DFT results

- α-Al2O3 in R-3c, Ca on Al's site next to Y on Al's site, charge 0, spin 1/2, about C1 symmetry, nucleus: O with 4 Al at 1.85 to 1.99 Å, 2.54 Å from the atom with the most spin: PBEsol on HSE06 geometries a_iso(¹⁷O) -4.80 MHz, anisotropic ¹⁷O hyperfine coupling constant b (A∥ = a + 2b) -11.6 MHz, ¹⁷O NQCC 1.50 MHz, Voronoi atomic spin population ρ 0.070 electrons
- HfO2 in Pca21, N on O's site next to Zr on Hf's site, charge 0, spin 1/2, on the O site with 3 Hf at a mean 2.10 Å, about C1 symmetry, nucleus: O with 3 Hf at 2.04 to 2.14 Å, 2.81 Å from the atom with the most spin: DD-PBE0 on HSE06 geometries (remark: the electron may be partly the host's own) a_iso(¹⁷O) -9.22 MHz, anisotropic ¹⁷O hyperfine coupling constant b (A∥ = a + 2b) -4.18 MHz, ¹⁷O NQCC 1.93 MHz, Voronoi atomic spin population ρ 0.023 electrons